First-principles data

Q: What does r2SCAN+rVV10 give for an S atom (bonded to 2 Si and Co of the surface) of reacted COS (split into CO (on Co) and S (on Co and Si)) on clean Si-Co-Si trilayer-terminated CoSi₂(111) (surface concentration Γ = 0.91 nm⁻²) (remark: other products may be lower)?
A: The smallest r(S–Si) to a substrate atom is 2.26 Å, the maximum S–Si bond distance to the substrate is 2.34 Å, the adsorbate–surface S–Co bond length is 2.27 Å and the vertical offset Δz from the highest non-H atom of the pre-adsorption surface is 1.5 Å.